loss of one H atom from adsorbed CH3CH2OH to the Mo(110) surface, leaving CH3CHOH* and H*, at a (CH3)3CN precoverage of 2.9 per nm², lateral cell area: 1.75 nm² | r2SCAN+rVV10//rev-vdW-DF2 (remark: not checked against measurements) | ΔE of reaction with adsorbates at infinite separation -0.59 eV
O_i near the a-La2O3/a-SiO2 interface, defect bonded to 2 La and 1 Si at q = +2 and to 2 La and 1 Si at q = -2, located in amorphous La2O3 4.4 Å from interface 1 | r²SCAN (remark: one site in one model; shallow levels aren't counted; includes a wider rearrangement of the stack; the defect moves or rebonds away from this site; its depth differs with its charge) | q(E_F = E_VBM), a-La2O3 2 e | thermodynamically stable charge state for E_F at the a-La2O3 CBM -2 e
layered hexagonal GaN alloyed with Zn and Ge (25% and 25% of the cation sublattice, respectively), flat layers imposed, stress-free, Ga24Zn12Ge12N48 SQS supercell, one configuration | GGA-PBEsol (remark: not checked against measurements) | cell parameter a 3.310 Å | lattice parameter c 4.743 Å
fluorine-terminated m-HfO2(001) with a bridging F density of 7.6 nm⁻², C atom (bonded to 3 F and C; C-F 1.31 to 1.42 Å, C-C 1.55 Å) of intact adsorbed hexafluoroacetylacetone (enol), θ = 0.95 nm⁻² | HSE06 ΔSCF on r2SCAN+rVV10 geometries (remark: not checked against measurements; one of several forms of this termination; the surface is metastable, as it has a lower form; at best metastable, as a reacted form is lower) | C 1s core-level shift with respect to the C atom of gaseous hexafluoroacetylacetone that is bonded to 3 F and C and lies 1.34, 1.34, 1.34 and 1.52 Å from its heavy neighbours -0.61 eV